Calculated properties

At the HSE06 level, the (010) triclinic Ge<sub>5</sub>Si<sub>11</sub> surface (space group P1) (Ge termination above Si and Si, from the bulk band edges) shows an E<sub>vac</sub> − E<sub>CBM</sub> of 4.1 eV.
At the r2SCAN+U level, the (11-1) surface of NaMnGe2O6 (space group C2/c) (ending in NaO over Ge, from the bulk band edges) shows an E<sub>vac</sub> − E<sub>CBM</sub> of 5.0 eV.